First-principles data

Within r2SCAN+D4 with independent particles and HSE06's gap, where absorption reaches 1 per μm, YSeCl [Pmmn] (gap: HSE06, wavelength: 589, thickness: 500) (remark: by direct transitions alone, 0.62 eV above the indirect gap) is found to have a photon energy at which the absorption coefficient reaches 1 μm⁻¹ of 3.82 eV.
W3P2Se6F6 [P321] was studied in r2SCAN+rVV10 with independent particles and HSE06's gap, where absorption reaches 1 per μm, where its photon energy at which the absorption coefficient reaches 1 μm⁻¹ equals 2.08 eV.
Within r2SCAN+rVV10 with independent particles and HSE06's gap, where absorption reaches 1 per μm, K3BAs2 [C2/c] (remark: by direct transitions alone, 0.52 eV above the indirect gap) is found to have a photon energy at which the absorption coefficient reaches 1 μm⁻¹ of 2.63 eV.
KGa2AsSe2 [P-4m2] was studied in r2SCAN+rVV10 with independent particles and HSE06's gap, where absorption reaches 1 per μm, where its photon energy at which the absorption coefficient reaches 1 μm⁻¹ equals 1.82 eV.